Calculated properties

When Ga4AlP2As3 (R3m) (-0.5% biaxial strain in the (0001) plane) is calculated with DFT (LDA), the directional harmonic mean hole mass ⟨1/m_h*⟩⁻¹ is 0.159 m_e, the energy relative to the unstrained structure is 0.661 meV per atom and the mean biaxial stress (tension positive) is -0.920 GPa. When CsH₂Rb (R-3m, No. 166) is calculated with r²SCAN+D3(BJ) (remark: doubtful), the directional harmonic mean hole mass ⟨1/m_h*⟩⁻¹ is 0.807 m_e. We ran DFT-PBEsol on copper thiogallate (P6₃/mmc, No. 194) and found that its directional harmonic mean hole mass ⟨1/m_h*⟩⁻¹ is 0.597 m_e. Experiment gives CuGaS2 (chalcopyrite, I-42d) a hole mass of 0.69 m_e. We ran DFT-PBEsol on BeCd2HgSe4 (Pmm2) (remark: doubtful) and found that its directional harmonic mean hole mass ⟨1/m_h*⟩⁻¹ is 0.149 m_e. We ran DFT-r2SCAN on beta-Sn3N4 (P63/m) (remark: doubtful) and found that its directional harmonic mean hole mass ⟨1/m_h*⟩⁻¹ is 2.652 m_e. We ran rev-vdW-DF2 on Mo₂SSe₃ (Pmn2₁, No. 31) (-2.4% biaxial strain in the (001) plane, other dimensions held) and found that its directional harmonic mean hole mass ⟨1/m_h*⟩⁻¹ is 1.117 m_e, its energy relative to the unstrained structure is 17.87 meV per atom and its mean biaxial stress (tension positive) is -6.106 GPa. We ran DFT-PBE on AlO₆Sn₂Ta (P4/mmm, No. 123) and found that its directional harmonic mean hole mass ⟨1/m_h*⟩⁻¹ is 0.376 m_e. When CdMg₃S₃Se₃Zn₂ (P31m, No. 157) (+2.4% uniaxial strain along [0001], other dimensions held) is calculated with DFT-PBEsol, the directional harmonic mean hole mass ⟨1/m_h*⟩⁻¹ is 0.334 m_e, the energy relative to the unstrained structure is 3.746 meV per atom and the tension-positive uniaxial stress is 2.128 GPa. When MoO₆W (P2₁/m, No. 11) is calculated with DFT (LDA), the directional harmonic mean hole mass ⟨1/m_h*⟩⁻¹ is 1.688 m_e. When Lu₄O₁₂Ti₃ (R-3, No. 148) (at 4 GPa) is calculated with DFT-r2SCAN, the directional harmonic mean hole mass ⟨1/m_h*⟩⁻¹ is 0.954 m_e. We ran DFT-r2SCAN on CoSbZr (F-43m, No. 216) (on the lattice of ZrCoBi) and found that its directional harmonic mean hole mass ⟨1/m_h*⟩⁻¹ is 1.249 m_e and its maximum atom-resolved spin moment is 0.000 μB. We ran rVV10 on GeP₂Si (P3m1, No. 156) (at 0.5 GPa) and found that its directional harmonic mean hole mass ⟨1/m_h*⟩⁻¹ is 0.430 m_e. We ran GFN1-xTB (tight binding) on 21R-carborundum (-1% biaxial strain in the (0001) plane) and found that its directional harmonic mean hole mass ⟨1/m_h*⟩⁻¹ is 1.014 m_e, its energy relative to the unstrained structure is 3.533 meV per atom and its mean biaxial stress (tension positive) is -5.092 GPa. Experiment gives unstrained SiC (4H, P63mc) a hole mass of 1 m_e (density-of-states). We ran WC on O₆Sr₂TiZr (Pmm2, No. 25) (at 6 GPa) (remark: doubtful) and found that its directional harmonic mean hole mass ⟨1/m_h*⟩⁻¹ is 1.293 m_e. When GeHfO₈Zr₂ (R-3m, No. 166) is calculated with DFT-PBEsol, the directional harmonic mean hole mass ⟨1/m_h*⟩⁻¹ is 0.995 m_e. We ran DFT-r2SCAN on fluorite cadmium difluoride (-3% uniaxial strain along [110]) (remark: doubtful) and found that its directional harmonic mean hole mass ⟨1/m_h*⟩⁻¹ is 2.773 m_e.